Computed values

Within DFT (r2SCAN), NbHf₂TiO₈ (Pmmm) (remark: doubtful) is found to have a mean density of states in a window of roughly ±0.4 eV centred on EF of 0.301 states/eV per atom. ordered NaMnP₀.₂₅As₀.₇₅ (Pmm2) was studied in DFT (PBEsol), where its mean density of states in a window of roughly ±0.4 eV centred on EF equals 0.588 states/eV per atom, its near-EF spin polarization equals -12.75 % and its max. atomic spin moment ms equals 1.702 μ_B. Within DFT (PBEsol), ordered Ta₀.₅Nb₀.₅C (Imma) (remark: doubtful) is found to have a mean density of states in a window of roughly ±0.4 eV centred on EF of 0.332 states/eV per atom. Within DFT (PBE), ordered Ni₂Ge₀.₂₅Si₀.₇₅ (Imm2) (at 8 GPa) is found to have a mean density of states in a window of roughly ±0.4 eV centred on EF of 0.489 states/eV per atom. C14 Cr₂Hf was studied in WC, where its mean density of states in a window of roughly ±0.4 eV centred on EF equals 0.844 states/eV per atom. CuSr₂B₂O₆ (R3̄m) (at 12 GPa) was studied in PW91, where its mean density of states in a window of roughly ±0.4 eV centred on EF equals 0.195 states/eV per atom, its near-EF spin polarization equals -80.93 % and its max. atomic spin moment ms equals 0.656 μ_B. Within DFT (r2SCAN), VTi₂CN₂ (C2/m) (C2/m order) is found to have a mean density of states in a window of roughly ±0.4 eV centred on EF of 0.417 states/eV per atom. ZnCo (P6/mmm) (spins alternating (0001) planes) was studied in DFT (PBEsol), where its mean density of states in a window of roughly ±0.4 eV centred on EF equals 0.856 states/eV per atom and its max. atomic spin moment ms equals 1.361 μ_B. NbW₃Si₈ (C2/m) was studied in LAK, where its mean density of states in a window of roughly ±0.4 eV centred on EF equals 0.201 states/eV per atom. WTi3Se3Te5 (P3m1) (on the lattice of WMo3Se3Te5) was studied in vdW-DF-C09, where its mean density of states in a window of roughly ±0.4 eV centred on EF equals 0.600 states/eV per atom. ordered ScTaAl₁.₅Ga₀.₅Si₂ (C2) (-1% biaxial strain in the (001) plane) was studied in DFT (PBEsol), where its mean density of states in a window of roughly ±0.4 eV centred on EF equals 0.653 states/eV per atom. Within revPBE, ScNb2VB4 (P1) (P1 order with 50% unlike pairs) is found to have a mean density of states in a window of roughly ±0.4 eV centred on EF of 0.428 states/eV per atom. Within DFT (PBE), NiPtSi₂ (P2₁) (+2% biaxial strain in the (001) plane) is found to have a mean density of states in a window of roughly ±0.4 eV centred on EF of 0.313 states/eV per atom and a mean in-plane stress (negative in compression) of 2.780 GPa. Within DFT (r2SCAN), Co₉NbTaTi (Amm2) (remark: doubtful: the average over energy may be far from the value at the Fermi level itself, and can even change the other way) is found to have a mean density of states in a window of roughly ±0.4 eV centred on EF of 0.727 states/eV per atom. Ti₆HfN₇ (I4/mmm) was studied in LAK, where its mean density of states in a window of roughly ±0.4 eV centred on EF equals 0.406 states/eV per atom. SnMo₂TiSe₈ (C2/m) (-1% uniaxial strain along [001]) was studied in GFN1-xTB (tight binding) (remark: doubtful: it relaxed to a cell whose proportions differ from the given one's by over 8%), where its mean density of states in a window of roughly ±0.4 eV centred on EF equals 0.839 states/eV per atom, its strain energy Es equals 0.262 meV atom⁻¹ and its stress along the uniaxial loading direction (positive for tension) equals -0.434 GPa. Mn₂PI (Cm) was studied in DFT (PBEsol), where its mean density of states in a window of roughly ±0.4 eV centred on EF equals 0.441 states/eV per atom and its max. atomic spin moment ms equals 3.707 μ_B. Within DFT (r2SCAN), PbGe5C2 (P3m1) is found to have a mean density of states in a window of roughly ±0.4 eV centred on EF of 0.172 states/eV per atom. Within r2SCAN+rVV10, TaMo₂TiTe₈ (Pmm2) is found to have a mean density of states in a window of roughly ±0.4 eV centred on EF of 0.554 states/eV per atom. TaNbMo2S8 (Pm) (-3.6% uniaxial strain along [010], other dimensions held) was studied in GFN1-xTB (tight binding), where its mean density of states in a window of roughly ±0.4 eV centred on EF equals 0.546 states/eV per atom, its strain energy Es equals 11.44 meV atom⁻¹ and its stress along the uniaxial loading direction (positive for tension) equals -6.743 GPa. Nb₂MgSe₆ (P4₂/mnm) was studied in DFT (PBE), where its mean density of states in a window of roughly ±0.4 eV centred on EF equals 0.370 states/eV per atom. ZrC₁₂ (Fm3̄m) was studied in DFT (PBEsol), where its mean density of states in a window of roughly ±0.4 eV centred on EF equals 0.444 states/eV per atom. TiTaNb5N7 (I4mm) (at 8 GPa) was studied in PW91, where its mean density of states in a window of roughly ±0.4 eV centred on EF equals 0.436 states/eV per atom. Mo₂WNbSe₈ (Pmm2) (-1.5% biaxial strain in the (010) plane) was studied in DFT (r2SCAN) (remark: doubtful), where its mean density of states in a window of roughly ±0.4 eV centred on EF equals 0.280 states/eV per atom. Within r2SCAN+rVV10, ordered Hf₀.₅Zr₀.₅Ta₁.₅Nb₀.₅C₃ (Cm) (+0.75% uniaxial strain along [001]) is found to have a mean density of states in a window of roughly ±0.4 eV centred on EF of 0.287 states/eV per atom. Within DFT (PBEsol), In₄Ni (Ccce) is found to have a mean density of states in a window of roughly ±0.4 eV centred on EF of 0.498 states/eV per atom. ordered Hf₀.₃₇₅Ti₀.₆₂₅N (Pmmm) was studied in BLYP, where its mean density of states in a window of roughly ±0.4 eV centred on EF equals 0.434 states/eV per atom. In₂CO₃ (P6₃/mcm) was studied in rSCAN, where its mean density of states in a window of roughly ±0.4 eV centred on EF equals 0.075 states/eV per atom. Within LDA (VWN), Fe₂PBr (P4mm) (no spin) is found to have a mean density of states in a window of roughly ±0.4 eV centred on EF of 0.896 states/eV per atom. VW₃Si₈ (P2/m) was studied in RPBE, where its mean density of states in a window of roughly ±0.4 eV centred on EF equals 0.243 states/eV per atom. normal spinel Al₂NiO₄ was studied in DFT (PBEsol) (remark: doubtful), where its mean density of states in a window of roughly ±0.4 eV centred on EF equals 0.415 states/eV per atom and its near-EF spin polarization equals -99.87 %. Au₃Ba₂Sb₃O₈ (R32) was studied in WC, where its mean density of states in a window of roughly ±0.4 eV centred on EF equals 0.376 states/eV per atom.